1. Pt(100) (Fm-3m)/GaSb(100) (F-43m) Schottky contact: r²SCAN+rVV10 with HSE06 band edges (remark: this method failed a lab check: a barrier's change between two metals on one substrate) electron barrier 0.750 eV, hole barrier -0.135 eV
2. Pt₃Si/SiGe(100) stack: r²SCAN with HSE06 band edges electron barrier 0.718 eV, hole barrier 0.317 eV
3. Al(110) (Fm-3m)/NdRhO₃(001) (Pnma) Schottky contact: r²SCAN+rVV10 with HSE06 band edges (remark: this method failed a lab check: a barrier's change between two metals on one substrate; 4f levels left out) electron barrier 0.952 eV, hole barrier 1.31 eV
4. Mg(10-10) (P6₃/mmc)/GaN(10-10) (P6₃mc) Schottky contact: r²SCAN+rVV10 with HSE06 band edges (remark: this method failed a lab check: a barrier's change between two metals on one substrate) electron barrier 1.47 eV, hole barrier 1.73 eV [observed: Mg on GaN: Schottky barrier for electrons 0.77 eV (ion sputtered and annealed surface, XPS), Schottky barrier for holes 1.92 eV (p-type, ion sputtered and annealed, XPS)]